Relaxed structures from a DFT study of these cases:
- C on O's site with added H near the interface of amorphous Al2O3 on amorphous InGa3Zn2O8
- C on O's site near the interface of amorphous Al2O3 on amorphous InGa3Zn2O8

They can include metastable forms and reference structures, such as a clean host or a free molecule. Learned potentials proposed many of the starting structures, and made any amorphous part.

A periodic cell (Al52CGa30In10O157Zn20, charge -2), relaxed in r2SCAN:
270
Lattice="11 0 0 0 11 0 0 0 25.3497" pbc="T T T"
Ga 8.362 3.882 0.242
O 7.869 9.345 0.254
O 0.307 9.882 0.302
In 2.523 3.866 0.443
Zn 7.567 0.317 0.701
Zn 3.629 0.602 0.689
O 5.612 7.164 0.764
Ga 9.6 9.058 0.938
Ga 5.54 5.21 1.004
Ga 3.448 7.318 1.06
O 5.789 3.158 1.222
O 3.681 5.438 1.167
O 8.948 5.439 1.165
In 10.979 6.16 1.238
O 1.513 7.692 1.216
O 8.973 2.785 1.617
O 3.01 2.235 1.668
Zn 10.917 2.846 1.697
O 3.331 10.016 1.741
O 0.369 0.967 1.781
Zn 1.468 9.658 1.926
O 9.005 10.524 2.138
O 6.273 0.31 2.16
O 0.782 4.445 2.312
O 9.869 7.76 2.331
Ga 6.012 2.048 2.636
Zn 8.299 6.316 2.799
O 5.983 5.457 2.851
O 3.931 7.746 2.861
Ga 10.306 0.334 3.18
O 7.269 7.912 3.152
Zn 8.694 3.533 3.338
Ga 5.624 7.227 3.444
In 7.304 9.95 3.422
Ga 2.821 1.959 3.453
Ga 3.876 9.751 3.491
O 0.4 9.789 3.615
O 4.635 2.485 3.893
O 0.972 6.707 3.912
O 7.251 2.342 3.974
Zn 4.77 4.526 3.995
Ga 10.712 8.035 3.967
O 2.902 0.278 4.101
Ga 1.267 4.782 4.069
O 9.936 1.797 4.285
O 8.681 5.131 4.321
O 5.476 9.664 4.386
O 1.722 2.895 4.538
Zn 2.799 7.103 4.513
O 3.078 5.162 4.679
O 8.631 10.585 4.936
O 3.07 8.881 5.141
Zn 1.684 10.287 5.149
Ga 8.234 1.4 5.279
O 5.203 7.115 5.28
Ga 5.441 2.335 5.62
O 9.938 7.902 5.599
O 5.872 4.162 5.689
Zn 10.671 2.822 5.826
O 0.45 4.633 5.778
Ga 4.859 8.82 6.081
O 6.6 1.041 6.2
In 7.778 4.888 6.234
O 8.718 2.761 6.537
In 2.355 3.819 6.559
Zn 4.789 5.776 6.58
Zn 10.697 6.252 6.591
O 0.543 10.305 6.622
O 3.968 2.386 6.748
In 8.904 9.357 6.659
O 6.862 8.969 7.093
O 4.571 10.403 7.072
O 1.282 7.093 7.322
O 0.899 2.349 7.351
O 9.156 5.631 7.497
Zn 1.548 0.52 7.745
O 3.43 5.121 7.724
Ga 0.813 8.771 7.68
Ga 6.363 10.713 7.666
O 6.281 5.825 7.826
O 4.243 7.973 7.976
O 8.499 0.036 8.06
O 10.081 8.898 8.434
Ga 4.392 1.892 8.464
In 7.99 2.174 8.517
Zn 2.752 6.702 8.677
Ga 3.864 9.745 8.723
O 6.08 1.241 8.781
O 2.001 9.513 8.834
O 3.129 0.691 8.935
In 6.132 7.681 9.022
Ga 0.312 2.622 9.131
Ga 5.579 4.718 9.229
Zn 8.823 5.116 9.343
O 7.211 3.903 9.415
O 9.626 3.127 9.499
O 5.639 9.78 9.549
O 0.166 0.744 9.554
O 1.541 3.852 9.635
O 4.418 3.279 9.671
Ga 9.525 10.798 9.689
O 7.968 7.269 9.885
Ga 9.705 7.855 9.921
O 4.992 6.136 10.224
O 10.276 6.171 10.238
Zn 1.8 10.897 10.359
O 8.228 0.918 10.533
O 2 7.013 10.478
Zn 6.288 0.295 10.719
Ga 2.922 3.232 10.744
O 9.96 9.449 10.966
In 0.92 5.335 11.19
O 3.05 9.75 11.293
O 2.264 1.625 11.405
In 9.049 2.593 11.625
Zn 8.046 6.516 11.789
Ga 2.404 8.141 11.871
O 5.167 1.204 11.996
O 0.007 3.382 11.964
O 2.803 4.52 12.01
O 8.549 4.707 12.092
Ga 5.021 6.045 12.112
O 6.315 7.376 12.153
Zn 3.586 0.236 12.452
Ga 0.97 1.639 12.769
O 10.168 1.126 12.943
O 3.648 7.27 12.944
Ga 10.053 9.19 12.858
O 8.695 7.97 13.016
O 0.776 8.332 13.018
Ga 5.853 2.515 13.129
O 7.72 2.454 13.304
C 5.657 4.485 13.262
O 0.443 5.661 13.293
O 1.875 0.123 13.462
Ga 6.902 8.428 13.529
Al 0.001 4.032 13.646
O 6.671 10.211 13.595
Zn 3.694 4.185 13.686
Al 7.938 4.259 13.682
O 1.255 2.871 14.107
Al 0.629 7.061 14.295
O 9.859 10.048 14.499
O 9.55 3.857 14.602
Ga 9.623 0.914 14.727
O 7.688 5.697 14.738
Al 3.737 7.507 14.755
O 5.496 1.622 14.907
O 5.816 7.586 14.925
Al 5.869 5.576 15.03
O 3.367 9.323 15.012
Al 6.483 0.099 15.069
Al 2.011 10.518 15.084
O 4.11 5.803 15.204
O 2.044 6.872 15.262
O 10.335 7.311 15.451
O 3.227 3.506 15.569
O 8.072 0.58 15.782
Al 1.537 2.577 15.872
Al 8.699 6.621 15.898
O 2.372 0.99 16.005
Al 2.543 5.24 15.952
O 8.267 8.392 16.046
Al 10.017 9.017 16.005
O 10.645 1.895 16.053
Al 4.808 2.81 16.087
O 0.764 9.7 16.069
O 0.87 4.332 16.2
O 5.923 4.187 16.302
O 5.8 9.941 16.257
Al 9.909 3.615 16.42
Al 6.534 8.244 16.609
Al 4.157 9.493 16.605
O 9.126 5.214 16.944
O 8.179 2.956 17.007
O 6.974 6.459 17.103
O 4.265 7.821 17.069
Al 7.379 4.551 17.274
Al 8.058 1.282 17.433
O 4.46 2.031 17.608
O 3.05 10.272 17.636
O 2.715 5.42 17.687
O 1.689 2.56 17.819
Al 1.303 9.673 17.765
Al 2.841 1.093 17.885
O 10.297 9.139 18.086
Al 1.258 4.394 18.24
Al 3.071 7.091 18.163
O 6.639 0.652 18.283
O 10.432 3.495 18.255
O 1.563 8.019 18.254
O 6.877 8.641 18.352
O 9.445 0.814 18.453
Al 0.04 1.817 18.496
O 1.008 0.216 18.599
O 0.218 5.791 18.617
Al 9.549 5.111 18.923
Al 7.359 6.958 18.851
Al 10.88 7.493 18.935
O 7.596 4.844 19.04
O 9.1 6.952 19.071
Al 5.283 1.633 19.169
Al 6.487 10.125 19.327
Al 9.55 10.255 19.327
O 3.57 1.001 19.633
O 4.875 9.407 19.744
O 3.593 6.874 19.82
O 1.96 4.275 20.043
O 6.081 2.995 20.105
O 6.103 6.536 20.061
O 0.56 1.901 20.246
O 8.048 10.025 20.211
Al 1.065 0.17 20.479
Al 6.305 4.788 20.47
O 5.884 0.551 20.607
O 2.233 9.798 20.606
O 9.859 4.769 20.66
O 0.295 7.577 20.669
Al 5.024 7.872 20.696
Al 3.9 10.555 20.668
Al 3.028 5.514 20.775
O 10.519 10.344 20.778
Al 1.383 3.066 21.211
O 4.466 4.649 21.374
Al 6.673 1.925 21.456
Al 0.121 5.894 21.477
Al 1.851 8.179 21.536
O 6.342 8.561 21.747
O 1.878 6.255 21.897
O 3.682 8.21 21.942
Al 7.708 9.561 21.896
O 8.358 2.358 21.991
O 7.3 4.907 22.028
O 2.768 2.48 22.241
Al 9.009 4.253 22.156
O 1.104 0.408 22.287
O 0.438 3.942 22.385
O 4.035 10.976 22.476
Al 4.217 3.436 22.647
Al 10.728 10.175 22.597
O 9.202 9.052 22.727
O 5.721 2.508 22.838
O 9.889 6.064 22.756
O 7.22 0.064 22.892
Al 2.581 0.851 23.044
O 0.929 8.836 23.054
Al 8.523 1.329 23.457
Al 6.665 5.754 23.462
O 5.092 6.378 23.476
Al 4.298 7.897 23.528
Al 5.485 10.784 23.529
Al 9.327 7.475 23.562
O 10.035 0.462 23.894
O 9.326 3.816 23.969
Al 0.097 3.952 24.074
O 7.669 7.092 24.083
O 5.44 9.144 24.217
O 4.097 3.484 24.419
O 2.177 0.551 24.704
O 2.968 7.99 24.681
Al 5.758 2.606 24.766
O 6.687 4.56 24.848
Al 1.151 8.376 24.797
O 5.184 0.868 24.89
O 7.596 1.915 24.864
O 0.987 5.147 24.996
O 10.355 7.696 24.997
O 0.558 2.579 25.097
Al 6.649 8.174 25.099
Al 0.465 0.734 25.248

A periodic cell (Al52CGa30HIn10O157Zn20, charge +7), relaxed in r2SCAN:
271
Lattice="11 0 0 0 11 0 0 0 25.3497" pbc="T T T"
O 7.956 9.365 0.149
Ga 8.374 3.956 0.244
O 5.581 7.071 0.296
O 0.397 9.848 0.281
In 2.655 3.839 0.436
Zn 7.625 0.306 0.644
Zn 3.718 0.587 0.676
Ga 5.629 5.207 0.921
Ga 9.671 9.072 0.875
O 8.987 5.507 1.014
Ga 3.469 7.254 1.03
O 6.03 3.214 1.168
O 3.779 5.394 1.213
In 0.039 6.165 1.206
O 1.578 7.662 1.193
O 9.15 2.759 1.423
Zn 0.09 2.833 1.635
O 0.54 0.962 1.741
O 3.177 2.237 1.672
O 3.371 10.046 1.748
Zn 1.538 9.573 1.924
O 6.349 0.405 2.133
O 9.073 10.534 2.084
O 0.835 4.464 2.286
O 9.914 7.775 2.257
Ga 6.09 2.13 2.634
Zn 8.331 6.398 2.622
O 6.088 5.532 2.764
O 4.041 7.742 2.759
O 7.27 7.993 2.897
Ga 10.421 0.33 3.059
Zn 8.903 3.471 3.133
In 7.346 9.994 3.338
Ga 2.869 1.993 3.446
Ga 5.702 7.286 3.417
Ga 3.928 9.882 3.471
O 0.437 9.792 3.592
Zn 4.76 4.652 3.838
O 7.363 2.498 3.937
O 4.7 2.607 3.883
O 0.973 6.773 3.888
Ga 10.68 8.075 3.925
Ga 1.26 4.88 4.021
O 8.992 5.145 4
O 2.936 0.35 4.161
O 10.015 1.769 4.172
Zn 2.835 7.157 4.296
O 5.525 9.754 4.361
O 1.746 2.94 4.535
O 3.106 5.223 4.65
O 3.086 8.9 5.018
O 8.506 10.632 4.981
Zn 1.686 10.27 5.123
Ga 8.322 1.459 5.16
O 5.326 7.212 5.235
O 9.838 7.968 5.536
Ga 5.431 2.535 5.614
Zn 10.855 2.829 5.63
O 6.013 4.318 5.647
O 0.493 4.724 5.748
In 8.064 4.719 5.759
Ga 4.804 8.902 5.977
O 6.666 1.343 6.282
O 8.886 2.786 6.406
In 2.442 3.942 6.428
Zn 10.568 6.305 6.442
Zn 5.231 5.887 6.555
In 8.762 9.39 6.644
O 0.5 10.346 6.607
O 3.995 2.532 6.77
O 4.439 10.543 6.938
O 6.72 9.138 7.161
O 8.968 5.677 7.3
O 0.86 2.605 7.403
O 1.034 7.131 7.372
Ga 6.203 10.901 7.432
Zn 1.338 0.751 7.539
O 3.697 5.17 7.663
O 4.108 8.124 7.708
Ga 0.617 8.844 7.727
Zn 2.748 6.816 7.966
O 8.373 0.18 8.164
In 7.732 2.265 8.205
O 6.28 6.142 8.196
O 9.86 8.842 8.387
Ga 4.207 1.942 8.503
Ga 3.596 9.884 8.519
O 2.852 0.752 8.787
O 5.864 1.173 8.802
Zn 8.05 5.269 8.901
O 1.849 9.4 8.924
Ga 10.945 2.812 9.024
In 5.833 7.973 9.017
O 6.671 3.825 9.082
Ga 5.075 4.832 9.086
O 9.219 3.263 9.446
O 10.888 0.978 9.542
O 3.994 3.321 9.715
Ga 9.287 0.033 9.812
O 4.998 9.747 9.757
O 1.031 4.006 9.935
Ga 9.271 8.153 9.964
Zn 1.484 0.045 10.138
O 4.635 6.252 10.243
O 7.456 8.239 10.29
Zn 6.098 0.151 10.525
O 9.339 6.388 10.526
O 7.962 0.881 10.848
Ga 2.522 3.301 10.794
O 1.598 6.877 10.858
O 9.908 9.628 10.999
In 0.059 5.42 11.19
Ga 3.312 6.259 11.443
O 2.381 9.984 11.393
O 2.084 1.665 11.494
In 8.511 2.783 11.467
O 7.406 4.66 11.717
Zn 7.618 7.067 11.789
Ga 1.786 8.419 11.895
O 2.802 4.591 12.113
O 5.234 0.702 12.204
O 10.247 3.619 12.198
Zn 3.49 0.105 12.397
C 6.316 4.772 12.372
O 5.549 3.821 12.673
O 3.313 7.61 12.745
O 6.071 6.001 12.792
Ga 0.98 1.313 12.916
Ga 9.923 9.576 12.954
O 8.438 8.352 13.107
O 10.302 0.524 13.213
O 0.456 8.466 13.211
O 0.19 5.699 13.389
Ga 6.323 1.139 13.534
O 7.651 2.425 13.462
Zn 3.85 4.136 13.626
H 8.263 5.55 13.672
O 2.07 0.128 13.785
Al 10.913 4.011 13.788
O 1.139 2.767 14.028
Al 0.643 7.088 14.331
Ga 7.239 8.909 14.373
O 7.062 10.685 14.444
O 7.864 5.789 14.518
Al 3.754 7.663 14.463
O 5.659 7.89 14.57
Al 6.016 6.163 14.741
O 4.283 5.758 14.808
Al 8.164 2.951 15.037
Ga 10.052 0.639 15.113
O 9.693 3.82 15.065
O 2.189 6.886 15.134
O 9.757 9.858 15.099
O 3.57 9.348 15.192
O 5.576 1.491 15.287
Al 2.27 10.551 15.382
O 3.336 3.506 15.459
O 10.467 7.328 15.646
Al 8.816 6.745 15.732
O 8.457 1.338 15.831
Al 1.577 2.603 15.817
Al 2.734 5.295 15.844
O 1.031 4.445 15.921
O 7.873 8.167 15.987
Al 6.749 0.346 16.148
O 2.774 1.13 16.154
O 0.15 1.568 16.221
Al 4.256 2.162 16.179
Al 10.557 8.983 16.387
O 1.158 9.65 16.387
O 7.333 3.41 16.504
O 6.398 6.122 16.552
Al 10.41 4.459 16.682
Al 4.304 9.421 16.794
O 5.984 9.832 16.753
O 8.984 5.537 16.981
Al 6.371 7.937 17.02
O 4.494 7.75 17.274
Al 7.33 4.895 17.359
Al 8.45 1.996 17.581
O 2.942 5.365 17.611
O 6.922 1.137 17.791
O 1.677 2.728 17.816
O 4.384 2.037 17.932
O 9.807 3.233 17.914
O 3.298 10.292 17.856
Al 2.801 1.079 18.236
O 1.668 7.734 18.231
O 10.344 8.93 18.202
O 9.534 0.777 18.32
Al 0.076 1.748 18.285
O 0.152 5.353 18.303
Al 3.286 6.972 18.333
Al 1.686 9.523 18.266
O 1.087 0.214 18.473
Al 1.717 4.396 18.481
O 7.086 8.27 18.563
Al 5.721 1.576 19.012
O 7.637 4.534 19.037
Al 10.963 7.253 18.973
Al 9.44 4.912 19.13
Al 9.614 10.3 19.276
O 9.21 6.718 19.393
Al 6.417 9.591 19.61
O 5.526 0.124 19.911
Al 7.591 7.197 19.867
O 4.811 8.876 19.875
O 2.968 0.863 20.004
O 3.623 6.571 19.985
O 0.479 1.951 20.087
O 6.144 6.217 20.114
O 8.065 10.234 20.07
O 2.047 4.219 20.193
O 2.107 9.504 20.228
O 6.404 2.639 20.256
Al 1.204 0.228 20.373
Al 3.883 10.334 20.528
Al 6.367 4.494 20.552
O 0.506 7.183 20.628
O 10.046 4.534 20.687
O 10.606 10.347 20.701
Al 4.99 7.438 20.959
Al 3.144 5.315 21.07
Al 1.403 2.863 21.247
O 6.968 8.333 21.165
O 4.612 4.361 21.373
Al 1.888 8.035 21.548
Al 0.32 5.645 21.641
Al 6.991 1.747 21.722
Al 7.952 9.669 21.786
O 7.446 4.809 21.996
O 3.634 8.281 21.978
O 8.626 2.33 22.069
O 2.026 6.125 22.145
O 1.224 0.384 22.152
Al 9.142 4.195 22.19
O 2.804 2.433 22.323
O 4.105 10.91 22.32
O 7.011 0.047 22.43
O 0.553 3.871 22.419
Al 10.855 10.21 22.542
Al 4.32 3.225 22.693
O 9.938 5.943 22.747
O 5.279 6.603 22.728
O 9.334 9.095 22.687
O 5.843 2.384 22.871
Al 2.686 0.752 22.977
O 0.986 8.807 22.975
Al 6.733 5.787 23.321
Al 5.494 10.81 23.429
Al 9.44 7.455 23.494
Al 4.337 7.904 23.536
Al 9.086 1.811 23.711
O 10.281 0.529 23.903
O 7.738 7.134 23.891
O 5.61 9.119 23.94
O 9.506 3.617 24.013
Al 0.294 3.914 24.127
O 4.258 3.482 24.43
O 2.319 0.416 24.63
O 6.76 4.612 24.702
O 3.029 7.944 24.665
O 7.686 1.847 24.78
Al 5.889 2.539 24.763
Al 1.212 8.359 24.758
O 5.266 0.811 24.858
O 10.441 7.676 24.926
O 1.11 5.155 25
Al 6.767 8.203 24.96
O 0.816 2.541 25.077
Al 0.661 0.676 25.252

A periodic cell (Al52CGa30HIn10O157Zn20, charge +7), relaxed in r2SCAN:
271
Lattice="11 0 0 0 11 0 0 0 25.3497" pbc="T T T"
O 7.844 9.389 0.156
O 5.44 7.128 0.316
O 0.267 9.888 0.301
Ga 8.263 4.065 0.352
In 2.492 3.859 0.527
Zn 3.609 0.625 0.648
Zn 7.468 0.291 0.66
Ga 5.483 5.244 0.936
Ga 9.545 9.107 0.914
Ga 3.37 7.31 0.977
O 8.877 5.613 1.138
O 5.89 3.23 1.205
O 3.64 5.447 1.204
O 1.474 7.713 1.182
In 10.946 6.212 1.279
O 3.034 2.229 1.693
O 8.916 2.94 1.663
O 0.353 0.997 1.773
Zn 10.854 2.859 1.751
O 3.231 10.134 1.781
Zn 1.41 9.628 1.921
O 8.921 10.569 2.108
O 6.187 0.378 2.153
O 0.742 4.462 2.334
O 9.811 7.83 2.327
Ga 5.973 2.111 2.63
O 5.97 5.571 2.747
O 3.927 7.813 2.719
Zn 8.238 6.483 2.782
O 7.134 8.069 2.913
Ga 10.245 0.368 3.112
Zn 8.567 3.757 3.337
Ga 5.574 7.316 3.382
In 7.212 10.047 3.423
Ga 2.771 1.997 3.469
Ga 3.822 9.94 3.482
O 0.303 9.824 3.596
Zn 4.711 4.625 3.843
O 4.588 2.593 3.872
O 0.85 6.735 3.871
O 7.183 2.478 3.989
Ga 10.611 8.089 3.982
Ga 1.207 4.846 4.078
O 2.828 0.375 4.244
O 9.954 1.832 4.236
Zn 2.716 7.156 4.176
O 8.637 5.338 4.346
O 5.376 9.822 4.449
O 1.696 2.968 4.579
O 3.06 5.255 4.676
O 8.511 10.697 4.946
O 2.895 8.886 4.989
Zn 1.513 10.276 5.08
Ga 8.283 1.551 5.185
O 5.183 7.263 5.193
Ga 5.456 2.531 5.552
O 5.835 4.343 5.615
Zn 10.708 2.901 5.735
O 9.978 8.058 5.696
O 0.478 4.728 5.842
Ga 4.522 8.851 5.965
O 6.641 1.291 6.257
In 7.736 5.051 6.251
O 8.766 2.938 6.431
Zn 4.746 5.883 6.387
In 2.414 3.877 6.477
Zn 10.615 6.312 6.564
In 8.954 9.588 6.676
O 0.559 10.356 6.721
O 4.014 2.446 6.766
O 4.378 10.447 7.007
O 6.964 9.207 7.296
Ga 6.155 10.841 7.313
Zn 1.778 0.67 7.404
O 0.905 2.414 7.364
O 9.069 5.853 7.593
O 1.037 7.095 7.638
O 6.217 6.087 7.706
O 3.57 5.107 7.758
O 4.077 8.039 7.774
Ga 0.706 8.839 7.803
O 8.83 0.305 8.03
In 7.897 2.178 8.271
Ga 4.408 1.917 8.487
Zn 2.719 6.743 8.472
O 9.952 9.002 8.642
Ga 3.724 9.754 8.69
O 6.041 1.074 8.774
In 6.059 7.845 8.828
O 3.033 0.772 8.874
O 6.972 3.931 8.852
Ga 5.316 4.833 8.888
Ga 0.181 2.651 9.032
O 1.911 9.477 8.993
Zn 8.654 4.97 9.216
O 9.475 3.13 9.526
O 4.373 3.302 9.699
O 5.252 9.6 9.738
Ga 9.52 10.72 9.675
O 1.335 3.877 9.818
O 10.973 0.966 10.006
Ga 9.378 7.897 10.023
O 4.892 6.238 10.072
Zn 1.706 0.096 10.238
O 7.58 7.698 10.288
Zn 6.282 0.051 10.509
O 9.7 6.166 10.608
O 2.049 6.854 10.641
O 8.196 0.634 10.73
Ga 2.86 3.273 10.71
In 0.545 5.35 11.152
O 9.883 9.37 11.165
O 2.757 9.93 11.317
O 2.401 1.693 11.533
In 9.487 2.062 11.494
Ga 3.777 6.25 11.485
O 7.212 4.403 11.761
Zn 7.742 6.556 11.826
Ga 2.074 8.376 11.777
O 3.018 4.616 11.993
O 5.412 0.716 12.144
O 10.665 3.6 12.17
C 6.152 4.599 12.431
Zn 3.678 0.096 12.456
H 7.498 3.096 12.635
O 5.834 5.859 12.674
O 3.469 7.56 12.778
Ga 1.256 1.462 12.952
O 5.487 3.664 12.986
Ga 10.008 9.132 12.991
O 10.463 1.002 13.126
O 0.712 8.37 13.066
O 0.593 5.69 13.306
O 8.556 7.824 13.327
O 7.8 2.494 13.383
Ga 6.374 1.149 13.567
O 2.155 0.092 13.726
Zn 3.625 4.036 13.727
Al 0.242 4.054 13.789
O 1.595 2.916 14.036
Al 0.881 7.085 14.288
Ga 7.248 8.835 14.29
O 7.081 10.605 14.332
O 7.726 5.407 14.382
Al 3.841 7.675 14.538
O 5.729 7.788 14.538
Al 8.209 3.68 14.747
Al 5.995 6.011 14.681
O 9.906 9.905 14.749
O 4.253 5.737 14.783
O 9.927 3.84 14.934
Ga 10.079 0.771 14.962
Al 8.847 6.727 15.183
O 3.684 9.42 15.151
O 5.638 1.447 15.276
O 2.298 6.996 15.266
O 10.515 7.384 15.366
Al 2.345 10.582 15.363
O 3.475 3.562 15.685
O 8.483 1.137 15.783
Al 1.713 2.669 15.9
O 1.156 4.53 15.894
O 7.944 8.097 15.879
Al 2.87 5.39 15.983
Al 6.856 0.312 16.123
O 2.835 1.166 16.12
O 0.213 1.653 16.109
Al 4.358 2.145 16.235
Al 10.527 8.986 16.194
O 7.536 3.408 16.35
O 1.126 9.691 16.259
O 6.348 6.046 16.482
Al 10.512 4.551 16.602
O 9.091 5.638 16.61
Al 4.359 9.448 16.796
O 6.07 9.805 16.753
Al 6.384 7.849 16.86
Al 7.511 4.954 17.124
O 4.488 7.729 17.09
Al 8.492 2.018 17.366
O 6.942 1.216 17.75
O 3.007 5.484 17.741
O 1.703 2.785 17.844
O 9.826 3.317 17.841
O 3.23 10.296 17.758
O 4.411 1.971 17.982
O 10.377 9 18.051
Al 1.575 9.571 18.118
O 1.702 7.801 18.234
O 9.528 0.849 18.289
Al 2.811 1.073 18.254
Al 0.069 1.809 18.276
O 0.208 5.369 18.259
O 1.072 0.275 18.421
Al 1.793 4.465 18.538
Al 3.41 7.18 18.474
O 6.96 8.006 18.497
O 7.735 4.878 18.841
Al 0.004 7.308 18.91
Al 5.762 1.485 19.033
Al 9.573 4.905 19.081
Al 9.536 10.315 19.185
O 9.304 6.739 19.251
Al 7.562 6.671 19.44
O 4.559 8.709 19.544
Al 6.292 9.377 19.522
O 5.452 10.967 19.83
O 7.977 10.046 19.915
O 2.926 0.83 20.01
O 0.433 1.988 20.076
O 3.587 6.532 20.096
O 1.998 9.533 20.236
Al 1.136 0.24 20.345
O 6.351 2.671 20.281
O 1.937 4.278 20.284
O 6.098 6.136 20.251
Al 3.778 10.249 20.51
O 0.473 7.199 20.596
O 10.502 10.389 20.63
O 9.944 4.577 20.711
Al 6.101 4.453 20.807
Al 4.966 7.47 20.969
Al 3.021 5.364 21.199
O 6.476 8.549 21.185
Al 1.262 2.905 21.295
O 4.439 4.344 21.524
Al 1.788 8.106 21.536
Al 0.218 5.719 21.665
Al 7.745 9.664 21.676
Al 6.943 1.826 21.795
O 3.583 8.42 21.904
O 1.089 0.397 22.131
O 8.57 2.401 22.138
O 7.311 4.784 22.113
Al 9.052 4.262 22.243
O 1.909 6.217 22.237
O 4.011 10.961 22.319
O 6.934 0.117 22.388
O 2.644 2.436 22.374
O 0.407 3.921 22.474
Al 10.695 10.246 22.485
O 9.152 9.125 22.602
O 9.809 6.013 22.74
Al 4.157 3.179 22.806
O 5.125 6.63 22.774
O 5.75 2.442 22.917
Al 2.548 0.732 22.97
O 0.835 8.848 22.957
Al 6.593 5.834 23.388
Al 5.414 10.857 23.401
Al 9.3 7.528 23.488
Al 4.219 8.002 23.5
Al 8.995 1.871 23.786
O 10.167 0.566 23.913
O 7.605 7.183 23.903
O 5.497 9.179 23.959
O 9.375 3.7 24.112
Al 0.167 3.963 24.192
O 4.122 3.457 24.521
O 2.18 0.454 24.637
O 2.9 8.029 24.623
Al 1.068 8.409 24.749
Al 5.794 2.559 24.823
O 6.642 4.678 24.785
O 5.188 0.825 24.864
O 7.599 1.878 24.855
O 10.298 7.731 24.936
Al 6.636 8.251 24.978
O 0.986 5.204 25.055
O 0.644 2.584 25.151
Al 0.524 0.718 25.28
